Relaxed structures from a DFT study of Au on Pt's site at the 1/2⟨110⟩ edge dislocation in Pt (Fm-3m)

They can include metastable forms and reference structures, such as a clean host or a free molecule. Learned potentials proposed many of the starting structures, and made any amorphous part.

The defect in the dipole's cell (AuPt743), relaxed in PBEsol with the first 500 atoms held:
744
Lattice="43.3988 0 0 0.072 27.0599 2.4003 0 0 9.6012" pbc="T T T"
Pt 17.412 1.173 0.75
Pt 43.316 1.232 0.742
Pt 14.518 1.335 0.722
Pt 2.809 1.381 0.715
Pt 5.726 1.518 0.681
Pt 11.602 1.488 0.688
Pt 8.665 1.58 0.66
Pt 23.445 7.534 0.747
Pt 37.28 7.6 0.739
Pt 20.682 7.667 0.737
Pt 40.041 7.738 0.734
Pt 17.937 7.819 0.743
Pt 42.781 7.883 0.747
Pt 34.682 0.78 0.806
Pt 37.563 0.927 0.787
Pt 40.439 1.08 0.767
Pt 26.212 7.436 0.76
Pt 28.977 7.391 0.767
Pt 31.743 7.41 0.764
Pt 34.511 7.485 0.752
Pt 2.082 8.025 0.79
Pt 15.229 7.973 0.779
Pt 12.57 8.113 0.848
Pt 4.732 8.146 0.865
Pt 9.952 8.165 0.94
Pt 7.347 8.165 0.953
Pt 4.16 3.632 1.438
Pt 13.181 3.594 1.448
Pt 7.147 3.736 1.368
Pt 10.206 3.72 1.379
Pt 38.896 3.206 1.547
Pt 18.976 3.287 1.53
Pt 16.093 3.446 1.497
Pt 41.762 3.354 1.523
Pt 1.244 3.5 1.489
Pt 27.537 2.889 1.6
Pt 30.361 2.869 1.604
Pt 33.193 2.94 1.588
Pt 24.699 2.99 1.579
Pt 21.845 3.13 1.555
Pt 36.039 3.062 1.568
Pt 33.1 9.714 1.558
Pt 35.837 9.81 1.553
Pt 38.565 9.943 1.554
Pt 19.439 10.027 1.564
Pt 41.279 10.098 1.567
Pt 16.738 10.197 1.588
Pt 0.58 10.257 1.594
Pt 3.273 10.402 1.622
Pt 14.047 10.358 1.616
Pt 5.969 10.489 1.647
Pt 11.354 10.469 1.641
Pt 38.444 16.843 1.582
Pt 41.15 17.002 1.604
Pt 0.471 17.15 1.611
Pt 14.154 17.236 1.605
Pt 3.203 17.269 1.608
Pt 5.941 17.346 1.603
Pt 11.42 17.329 1.602
Pt 8.681 17.368 1.6
Pt 8.66 10.507 1.666
Pt 8.688 5.866 1.974
Pt 5.533 5.843 2.118
Pt 2.531 5.758 2.249
Pt 11.842 5.82 2.151
Pt 20.533 5.422 2.327
Pt 37.377 5.354 2.34
Pt 40.203 5.492 2.32
Pt 17.694 5.571 2.301
Pt 43.044 5.632 2.295
Pt 14.817 5.712 2.26
Pt 4.418 26.31 2.348
Pt 28.963 5.125 2.381
Pt 31.757 5.147 2.376
Pt 26.166 5.177 2.37
Pt 34.561 5.232 2.36
Pt 23.356 5.284 2.35
Pt 37.163 12.164 2.366
Pt 39.872 12.318 2.374
Pt 42.578 12.48 2.388
Pt 1.885 12.632 2.4
Pt 15.444 12.582 2.395
Pt 4.597 12.744 2.408
Pt 12.735 12.714 2.404
Pt 7.311 12.796 2.412
Pt 10.022 12.786 2.411
Pt 39.657 19.212 2.425
Pt 42.407 19.356 2.429
Pt 1.774 19.486 2.419
Pt 4.543 19.587 2.405
Pt 7.31 19.64 2.396
Pt 10.076 19.632 2.397
Pt 12.842 19.562 2.407
Pt 36.299 25.715 2.437
Pt 39.183 25.865 2.411
Pt 42.058 26.018 2.387
Pt 15.921 26.121 2.374
Pt 1.537 26.17 2.368
Pt 13.036 26.275 2.353
Pt 1.36 1.307 3.129
Pt 15.967 1.255 3.136
Pt 13.063 1.415 3.107
Pt 4.264 1.453 3.1
Pt 10.136 1.548 3.07
Pt 7.193 1.566 3.065
Pt 35.895 7.538 3.145
Pt 22.062 7.597 3.141
Pt 19.306 7.742 3.137
Pt 38.662 7.667 3.135
Pt 41.415 7.81 3.138
Pt 33.243 0.714 3.218
Pt 36.123 0.852 3.197
Pt 39.002 1.004 3.178
Pt 18.854 1.091 3.163
Pt 41.877 1.156 3.155
Pt 27.594 7.406 3.165
Pt 30.36 7.392 3.167
Pt 33.126 7.441 3.159
Pt 24.828 7.48 3.154
Pt 16.577 7.897 3.157
Pt 0.738 7.955 3.165
Pt 13.893 8.047 3.209
Pt 3.413 8.092 3.224
Pt 38.496 14.54 3.175
Pt 41.202 14.703 3.189
Pt 0.512 14.858 3.198
Pt 14.113 14.948 3.196
Pt 3.228 14.984 3.2
Pt 11.395 15.045 3.199
Pt 5.949 15.063 3.201
Pt 8.673 15.086 3.201
Pt 40.861 21.53 3.245
Pt 0.288 21.669 3.225
Pt 3.105 21.793 3.205
Pt 14.31 21.76 3.21
Pt 5.91 21.883 3.187
Pt 8.705 21.911 3.182
Pt 11.502 21.864 3.191
Pt 6.042 8.174 3.312
Pt 11.258 8.158 3.294
Pt 38.017 21.391 3.272
Pt 8.649 8.152 3.365
Pt 5.642 3.694 3.805
Pt 8.679 3.743 3.753
Pt 11.704 3.664 3.817
Pt 20.412 3.208 3.944
Pt 40.328 3.28 3.936
Pt 17.537 3.367 3.915
Pt 43.2 3.428 3.908
Pt 14.642 3.522 3.876
Pt 2.696 3.568 3.866
Pt 28.95 2.867 4.005
Pt 31.775 2.895 3.998
Pt 34.614 2.997 3.978
Pt 23.274 3.057 3.967
Pt 37.467 3.132 3.958
Pt 34.469 9.757 3.956
Pt 37.202 9.873 3.952
Pt 39.924 10.019 3.959
Pt 18.087 10.111 3.975
Pt 42.631 10.178 3.98
Pt 1.927 10.334 4.009
Pt 15.392 10.281 4.002
Pt 12.701 10.422 4.028
Pt 4.62 10.455 4.034
Pt 39.795 16.923 3.995
Pt 42.508 17.078 4.01
Pt 1.836 17.214 4.011
Pt 4.572 17.314 4.006
Pt 12.788 17.289 4.004
Pt 7.311 17.365 4.002
Pt 10.051 17.356 4.001
Pt 39.298 23.667 4.043
Pt 42.165 23.816 4.018
Pt 15.818 23.917 4.005
Pt 1.624 23.961 3.997
Pt 4.471 24.086 3.977
Pt 12.964 24.055 3.982
Pt 7.304 24.162 3.959
Pt 10.127 24.151 3.961
Pt 7.317 10.505 4.061
Pt 10.005 10.495 4.056
Pt 7.119 5.864 4.41
Pt 10.266 5.852 4.442
Pt 4.008 5.808 4.603
Pt 13.348 5.773 4.622
Pt 21.946 5.351 4.739
Pt 38.789 5.422 4.731
Pt 19.116 5.496 4.715
Pt 16.263 5.643 4.684
Pt 41.62 5.563 4.709
Pt 1.079 5.698 4.677
Pt 11.596 26.341 4.74
Pt 5.856 26.368 4.736
Pt 8.725 26.417 4.723
Pt 27.565 5.142 4.778
Pt 30.359 5.126 4.781
Pt 24.762 5.225 4.761
Pt 33.158 5.183 4.77
Pt 35.968 5.289 4.751
Pt 35.806 12.097 4.764
Pt 38.518 12.239 4.769
Pt 41.225 12.399 4.781
Pt 16.796 12.501 4.79
Pt 0.532 12.559 4.795
Pt 3.24 12.694 4.805
Pt 14.09 12.654 4.8
Pt 5.954 12.777 4.811
Pt 8.666 12.799 4.812
Pt 11.379 12.758 4.808
Pt 38.292 19.139 4.814
Pt 41.029 19.284 4.829
Pt 0.39 19.424 4.825
Pt 3.159 19.541 4.813
Pt 14.225 19.51 4.814
Pt 5.927 19.62 4.8
Pt 8.693 19.644 4.795
Pt 11.458 19.604 4.801
Pt 37.743 25.79 4.824
Pt 40.621 25.941 4.799
Pt 17.364 26.039 4.785
Pt 0.098 26.094 4.778
Pt 2.978 26.243 4.759
Pt 14.478 26.2 4.764
Pt 43.316 1.232 5.543
Pt 14.518 1.335 5.522
Pt 2.809 1.381 5.516
Pt 5.725 1.518 5.482
Pt 11.602 1.488 5.488
Pt 8.665 1.58 5.461
Pt 23.445 7.534 5.547
Pt 37.28 7.6 5.54
Pt 20.682 7.667 5.538
Pt 40.041 7.738 5.535
Pt 17.937 7.819 5.544
Pt 42.781 7.883 5.548
Pt 34.682 0.78 5.607
Pt 37.563 0.927 5.588
Pt 40.439 1.08 5.568
Pt 17.412 1.173 5.55
Pt 26.212 7.436 5.561
Pt 28.977 7.391 5.568
Pt 31.743 7.41 5.564
Pt 34.511 7.485 5.552
Pt 2.082 8.025 5.591
Pt 15.229 7.973 5.579
Pt 12.57 8.113 5.649
Pt 37.144 14.462 5.569
Pt 39.849 14.621 5.582
Pt 42.556 14.782 5.594
Pt 1.869 14.926 5.6
Pt 15.47 14.881 5.594
Pt 4.588 15.03 5.601
Pt 12.755 15.003 5.598
Pt 7.311 15.082 5.602
Pt 10.034 15.073 5.6
Pt 42.275 21.6 5.635
Pt 1.698 21.734 5.615
Pt 4.509 21.844 5.595
Pt 12.904 21.818 5.6
Pt 7.308 21.906 5.583
Pt 10.102 21.896 5.585
Pt 4.732 8.146 5.665
Pt 9.952 8.165 5.741
Pt 39.442 21.459 5.657
Pt 7.347 8.165 5.753
Pt 4.16 3.632 6.238
Pt 13.181 3.594 6.249
Pt 7.147 3.735 6.168
Pt 10.206 3.72 6.18
Pt 38.896 3.205 6.348
Pt 18.976 3.287 6.331
Pt 16.093 3.446 6.298
Pt 41.762 3.354 6.324
Pt 1.244 3.5 6.29
Pt 27.537 2.889 6.4
Pt 30.361 2.869 6.405
Pt 33.193 2.94 6.389
Pt 24.699 2.99 6.379
Pt 21.845 3.13 6.356
Pt 36.039 3.062 6.368
Pt 33.1 9.714 6.358
Pt 35.837 9.81 6.354
Pt 38.565 9.943 6.354
Pt 19.439 10.027 6.365
Pt 41.279 10.098 6.368
Pt 16.738 10.197 6.388
Pt 0.58 10.257 6.395
Pt 3.273 10.402 6.422
Pt 14.048 10.358 6.416
Pt 5.969 10.489 6.448
Pt 11.354 10.469 6.441
Pt 38.444 16.843 6.382
Pt 41.15 17.002 6.404
Pt 0.471 17.15 6.412
Pt 14.154 17.236 6.406
Pt 3.203 17.269 6.409
Pt 5.941 17.346 6.404
Pt 11.42 17.329 6.403
Pt 8.681 17.368 6.401
Pt 40.733 23.742 6.43
Pt 0.196 23.89 6.408
Pt 3.049 24.027 6.387
Pt 14.389 23.989 6.393
Pt 5.89 24.133 6.367
Pt 11.543 24.111 6.371
Pt 8.715 24.169 6.358
Pt 8.66 10.507 6.466
Pt 37.859 23.594 6.459
Pt 8.688 5.866 6.775
Pt 5.533 5.843 6.918
Pt 2.531 5.758 7.05
Pt 11.842 5.82 6.951
Pt 20.533 5.422 7.128
Pt 37.377 5.354 7.141
Pt 40.203 5.492 7.121
Pt 17.694 5.571 7.102
Pt 43.044 5.632 7.095
Pt 14.817 5.712 7.061
Pt 4.418 26.31 7.148
Pt 7.292 26.408 7.126
Pt 10.159 26.393 7.129
Pt 28.963 5.125 7.181
Pt 31.757 5.147 7.177
Pt 26.166 5.177 7.171
Pt 34.561 5.232 7.161
Pt 23.356 5.284 7.151
Pt 37.163 12.164 7.166
Pt 39.872 12.318 7.175
Pt 42.578 12.48 7.188
Pt 1.885 12.632 7.2
Pt 15.444 12.582 7.196
Pt 4.597 12.744 7.208
Pt 12.735 12.714 7.205
Pt 7.311 12.796 7.213
Pt 10.022 12.786 7.211
Pt 39.657 19.212 7.225
Pt 42.407 19.356 7.229
Pt 1.774 19.486 7.22
Pt 4.543 19.587 7.206
Pt 7.31 19.64 7.197
Pt 10.076 19.632 7.197
Pt 12.842 19.562 7.208
Pt 36.299 25.715 7.237
Pt 39.183 25.865 7.211
Pt 42.058 26.018 7.188
Pt 15.921 26.121 7.175
Pt 1.537 26.17 7.169
Pt 13.036 26.275 7.153
Pt 1.36 1.307 7.93
Pt 15.967 1.255 7.937
Pt 13.063 1.415 7.907
Pt 4.264 1.453 7.901
Pt 10.136 1.548 7.87
Pt 7.193 1.566 7.866
Pt 35.895 7.538 7.946
Pt 22.062 7.597 7.942
Pt 19.306 7.742 7.938
Pt 38.662 7.667 7.936
Pt 41.415 7.81 7.938
Pt 33.243 0.714 8.018
Pt 36.123 0.852 7.997
Pt 39.002 1.004 7.978
Pt 18.854 1.091 7.963
Pt 41.877 1.156 7.956
Pt 27.594 7.406 7.965
Pt 30.36 7.392 7.967
Pt 33.126 7.441 7.959
Pt 24.828 7.48 7.954
Pt 16.577 7.897 7.957
Pt 0.738 7.955 7.966
Pt 13.893 8.047 8.01
Pt 3.413 8.092 8.025
Pt 38.496 14.54 7.975
Pt 41.202 14.703 7.989
Pt 0.512 14.858 7.998
Pt 14.113 14.948 7.997
Pt 3.228 14.984 8.001
Pt 11.395 15.045 7.999
Pt 5.949 15.063 8.002
Pt 8.673 15.086 8.002
Pt 40.861 21.53 8.046
Pt 0.288 21.669 8.025
Pt 3.105 21.793 8.005
Pt 14.31 21.76 8.011
Pt 5.91 21.883 7.988
Pt 8.705 21.911 7.982
Pt 11.502 21.864 7.991
Pt 6.042 8.174 8.112
Pt 11.258 8.158 8.095
Pt 38.017 21.391 8.072
Pt 8.649 8.152 8.166
Pt 5.642 3.694 8.605
Pt 8.679 3.743 8.554
Pt 11.704 3.664 8.617
Pt 20.412 3.208 8.744
Pt 40.328 3.28 8.737
Pt 17.537 3.367 8.716
Pt 43.2 3.428 8.709
Pt 14.642 3.523 8.676
Pt 2.696 3.568 8.667
Pt 28.95 2.867 8.806
Pt 31.775 2.895 8.799
Pt 34.614 2.997 8.779
Pt 23.274 3.057 8.768
Pt 37.467 3.132 8.758
Pt 34.469 9.757 8.756
Pt 37.202 9.873 8.753
Pt 39.924 10.019 8.759
Pt 18.087 10.111 8.775
Pt 42.631 10.178 8.78
Pt 1.927 10.334 8.809
Pt 15.392 10.281 8.803
Pt 12.701 10.422 8.828
Pt 4.62 10.455 8.834
Pt 39.795 16.923 8.795
Pt 42.508 17.078 8.81
Pt 1.836 17.214 8.811
Pt 4.572 17.314 8.806
Pt 12.788 17.289 8.805
Pt 7.311 17.365 8.802
Pt 10.051 17.356 8.802
Pt 39.298 23.667 8.844
Pt 42.165 23.816 8.819
Pt 15.818 23.917 8.805
Pt 1.624 23.961 8.798
Pt 4.471 24.086 8.777
Pt 12.964 24.055 8.782
Pt 7.304 24.162 8.76
Pt 10.127 24.151 8.762
Pt 7.317 10.505 8.862
Pt 10.005 10.495 8.857
Pt 7.119 5.864 9.211
Pt 10.266 5.852 9.242
Pt 4.008 5.808 9.403
Pt 13.348 5.773 9.423
Pt 21.946 5.351 9.539
Pt 38.789 5.422 9.531
Pt 19.116 5.496 9.516
Pt 16.263 5.643 9.485
Pt 41.62 5.563 9.51
Pt 1.079 5.698 9.477
Pt 11.596 26.341 9.541
Pt 5.856 26.368 9.536
Pt 8.725 26.417 9.523
Pt 27.565 5.142 9.578
Pt 30.359 5.126 9.581
Pt 24.762 5.225 9.562
Pt 33.158 5.183 9.57
Pt 35.968 5.289 9.551
Pt 35.806 12.097 9.564
Pt 38.518 12.239 9.57
Pt 41.225 12.399 9.581
Pt 16.796 12.501 9.59
Pt 0.532 12.559 9.595
Pt 3.24 12.694 9.605
Pt 14.09 12.654 9.601
Pt 5.954 12.777 9.611
Pt 8.666 12.799 9.613
Pt 11.379 12.758 9.609
Pt 38.292 19.139 9.614
Pt 41.029 19.284 9.63
Pt 0.39 19.424 9.626
Pt 3.159 19.541 9.613
Pt 14.225 19.51 9.614
Pt 5.927 19.62 9.6
Pt 8.693 19.644 9.596
Pt 11.458 19.604 9.602
Pt 37.743 25.79 9.624
Pt 40.621 25.941 9.599
Pt 17.364 26.039 9.586
Pt 0.098 26.094 9.578
Pt 2.978 26.243 9.559
Pt 14.478 26.2 9.565
Pt 37.144 14.462 10.369
Pt 39.849 14.621 10.383
Pt 42.556 14.782 10.395
Pt 1.869 14.926 10.4
Pt 15.47 14.881 10.395
Pt 4.588 15.03 10.401
Pt 12.755 15.003 10.398
Pt 7.311 15.082 10.402
Pt 10.034 15.073 10.401
Pt 42.275 21.6 10.436
Pt 1.698 21.734 10.415
Pt 4.509 21.844 10.396
Pt 12.904 21.818 10.4
Pt 7.308 21.906 10.383
Pt 10.102 21.896 10.385
Pt 39.443 21.459 10.458
Pt 40.733 23.742 11.23
Pt 0.196 23.89 11.208
Pt 3.049 24.027 11.188
Pt 14.389 23.989 11.194
Pt 5.89 24.133 11.167
Pt 11.543 24.111 11.171
Pt 8.715 24.169 11.158
Pt 37.859 23.594 11.26
Pt 7.292 26.408 11.927
Pt 10.159 26.393 11.93
Pt 28.937 0.624 0.837
Pt 26.062 0.706 0.819
Pt 31.809 0.661 0.829
Pt 23.18 0.847 0.797
Pt 20.296 1.008 0.775
Pt 27.669 16.535 1.501
Pt 30.356 16.529 1.494
Pt 24.969 16.606 1.532
Pt 33.055 16.572 1.521
Pt 35.75 16.688 1.55
Pt 27.622 9.681 1.561
Pt 30.361 9.668 1.561
Pt 24.886 9.752 1.558
Pt 22.155 9.87 1.556
Pt 22.28 16.759 1.56
Pt 19.585 16.935 1.588
Pt 16.877 17.1 1.604
Pt 29.046 18.88 2.184
Pt 31.646 18.862 2.233
Au 26.414 18.919 2.262
Pt 34.266 18.932 2.327
Pt 29.001 11.949 2.361
Pt 26.28 11.995 2.363
Pt 31.724 11.968 2.36
Pt 34.446 12.041 2.362
Pt 23.561 12.092 2.366
Pt 20.851 12.242 2.37
Pt 18.147 12.415 2.383
Pt 23.761 18.986 2.358
Pt 21.084 19.148 2.41
Pt 36.936 19.067 2.393
Pt 18.363 19.306 2.426
Pt 15.608 19.449 2.42
Pt 21.694 25.79 2.426
Pt 18.806 25.956 2.397
Pt 27.52 25.505 2.487
Pt 30.473 25.474 2.5
Pt 24.595 25.634 2.453
Pt 33.397 25.569 2.465
Pt 30.362 14.239 3.147
Pt 30.373 0.627 3.237
Pt 27.502 0.651 3.231
Pt 24.621 0.772 3.209
Pt 21.738 0.926 3.187
Pt 24.939 14.326 3.158
Pt 27.651 14.253 3.151
Pt 33.076 14.285 3.152
Pt 35.789 14.391 3.162
Pt 22.231 14.462 3.165
Pt 19.527 14.632 3.179
Pt 16.824 14.803 3.191
Pt 17.132 21.626 3.235
Pt 22.855 21.331 3.306
Pt 35.125 21.266 3.317
Pt 19.973 21.477 3.263
Pt 25.823 21.263 3.438
Pt 32.104 21.188 3.459
Pt 28.941 21.172 3.574
Pt 29.011 16.535 3.89
Pt 31.705 16.544 3.907
Pt 26.318 16.568 3.924
Pt 34.403 16.622 3.936
Pt 23.627 16.686 3.947
Pt 26.12 2.933 3.99
Pt 26.253 9.71 3.96
Pt 28.991 9.667 3.962
Pt 31.731 9.685 3.96
Pt 23.519 9.807 3.956
Pt 20.795 9.946 3.958
Pt 20.934 16.849 3.975
Pt 37.095 16.763 3.966
Pt 18.233 17.02 3.998
Pt 15.517 17.173 4.006
Pt 18.686 23.76 4.031
Pt 33.497 23.39 4.129
Pt 24.466 23.466 4.12
Pt 36.415 23.521 4.077
Pt 21.567 23.599 4.066
Pt 27.458 23.342 4.178
Pt 30.505 23.299 4.197
Pt 27.727 18.866 4.64
Pt 30.332 18.876 4.592
Pt 25.093 18.933 4.729
Pt 32.949 18.882 4.683
Pt 24.919 12.037 4.765
Pt 27.64 11.965 4.762
Pt 30.362 11.953 4.76
Pt 33.085 11.999 4.761
Pt 22.205 12.165 4.767
Pt 19.498 12.328 4.776
Pt 35.597 18.997 4.765
Pt 22.438 19.071 4.789
Pt 19.729 19.228 4.823
Pt 16.986 19.38 4.825
Pt 23.136 25.713 4.843
Pt 20.247 25.874 4.812
Pt 28.999 25.468 4.897
Pt 31.937 25.509 4.885
Pt 26.054 25.564 4.871
Pt 34.851 25.641 4.851
Pt 29.006 14.239 5.548
Pt 31.719 14.256 5.549
Pt 28.938 0.623 5.637
Pt 26.062 0.705 5.619
Pt 31.807 0.66 5.629
Pt 23.18 0.847 5.598
Pt 20.296 1.009 5.576
Pt 26.294 14.276 5.559
Pt 34.434 14.331 5.557
Pt 23.584 14.389 5.562
Pt 20.879 14.546 5.572
Pt 18.176 14.719 5.586
Pt 18.549 21.552 5.648
Pt 15.719 21.696 5.623
Pt 24.311 21.275 5.749
Pt 36.58 21.325 5.691
Pt 21.401 21.402 5.682
Pt 33.642 21.219 5.77
Pt 27.372 21.197 5.899
Pt 30.526 21.17 5.951
Pt 27.667 16.542 6.306
Pt 30.358 16.531 6.294
Pt 24.972 16.619 6.336
Pt 33.055 16.573 6.323
Pt 27.622 9.681 6.361
Pt 30.361 9.669 6.361
Pt 24.885 9.752 6.358
Pt 22.155 9.872 6.356
Pt 35.749 16.687 6.35
Pt 22.28 16.764 6.362
Pt 19.585 16.936 6.389
Pt 16.877 17.1 6.404
Pt 20.124 23.68 6.449
Pt 17.25 23.84 6.418
Pt 25.95 23.388 6.542
Pt 23.013 23.525 6.495
Pt 34.962 23.454 6.501
Pt 28.975 23.304 6.595
Pt 32.013 23.332 6.564
Pt 29.04 18.881 6.988
Pt 31.644 18.862 7.032
Pt 26.418 18.887 7.065
Pt 34.269 18.932 7.127
Pt 26.279 11.994 7.165
Pt 29.001 11.95 7.161
Pt 31.724 11.969 7.16
Pt 34.446 12.041 7.162
Pt 23.561 12.095 7.166
Pt 20.85 12.243 7.17
Pt 18.146 12.415 7.183
Pt 23.769 18.996 7.154
Pt 21.088 19.15 7.211
Pt 36.939 19.066 7.194
Pt 18.361 19.306 7.227
Pt 15.607 19.449 7.221
Pt 21.689 25.793 7.23
Pt 18.805 25.956 7.199
Pt 27.522 25.502 7.284
Pt 30.469 25.469 7.297
Pt 24.592 25.633 7.257
Pt 33.396 25.57 7.267
Pt 30.363 14.239 7.947
Pt 30.372 0.627 8.037
Pt 27.501 0.652 8.03
Pt 24.622 0.772 8.008
Pt 21.738 0.926 7.988
Pt 24.938 14.328 7.96
Pt 27.652 14.253 7.953
Pt 33.077 14.285 7.953
Pt 35.789 14.391 7.963
Pt 22.229 14.461 7.966
Pt 19.527 14.632 7.979
Pt 16.823 14.803 7.991
Pt 17.132 21.626 8.035
Pt 22.848 21.333 8.111
Pt 35.122 21.267 8.12
Pt 19.971 21.477 8.065
Pt 25.824 21.226 8.211
Pt 32.099 21.188 8.264
Pt 28.961 21.18 8.355
Pt 29.014 16.531 8.695
Pt 31.705 16.543 8.709
Pt 26.321 16.575 8.722
Pt 34.403 16.622 8.737
Pt 23.624 16.681 8.75
Pt 26.12 2.933 8.791
Pt 26.253 9.71 8.76
Pt 28.991 9.665 8.762
Pt 31.73 9.685 8.76
Pt 23.519 9.805 8.756
Pt 20.795 9.945 8.759
Pt 20.934 16.849 8.777
Pt 37.096 16.763 8.767
Pt 18.233 17.02 8.799
Pt 15.517 17.173 8.807
Pt 18.685 23.76 8.833
Pt 24.481 23.449 8.918
Pt 33.495 23.391 8.93
Pt 36.415 23.521 8.878
Pt 21.569 23.599 8.87
Pt 27.454 23.342 8.961
Pt 30.501 23.303 8.996
Pt 27.732 18.883 9.399
Pt 30.337 18.877 9.393
Pt 25.099 18.924 9.491
Pt 32.951 18.881 9.482
Pt 30.363 11.95 9.56
Pt 24.92 12.035 9.565
Pt 27.64 11.963 9.563
Pt 33.086 11.998 9.562
Pt 22.203 12.158 9.566
Pt 19.497 12.327 9.577
Pt 35.597 18.997 9.565
Pt 22.443 19.07 9.59
Pt 19.731 19.228 9.622
Pt 16.987 19.38 9.626
Pt 23.141 25.71 9.642
Pt 20.248 25.874 9.613
Pt 28.996 25.468 9.699
Pt 31.934 25.509 9.685
Pt 26.055 25.561 9.671
Pt 34.851 25.641 9.651
Pt 29.01 14.229 10.347
Pt 31.72 14.253 10.35
Pt 26.295 14.28 10.354
Pt 34.434 14.33 10.358
Pt 23.579 14.375 10.359
Pt 20.877 14.543 10.372
Pt 18.176 14.719 10.386
Pt 18.549 21.551 10.449
Pt 15.719 21.696 10.423
Pt 36.581 21.326 10.49
Pt 21.406 21.4 10.485
Pt 33.638 21.219 10.571
Pt 24.333 21.263 10.552
Pt 27.428 21.225 10.684
Pt 30.506 21.173 10.761
Pt 20.126 23.679 11.248
Pt 17.25 23.84 11.219
Pt 25.959 23.384 11.342
Pt 23.023 23.519 11.289
Pt 34.962 23.453 11.301
Pt 28.982 23.317 11.412
Pt 32.01 23.332 11.363
